First-principles data

## Ga2 Hf1 Nb2 (P4/mbm, No. 127)
r2SCAN results
calculated bandgap: 0.00 eV

## LaBiS3 (P21/m)
HSE06 results
calculated bandgap: 1.95 eV

## Mn1 Na2 Ni2 O6 (C2/m, No. 12)
HSE06 results
calculated bandgap: 2.40 eV

## Hf3 Se4 (P63/m, No. 176)
HSE06 results
calculated bandgap: 0.00 eV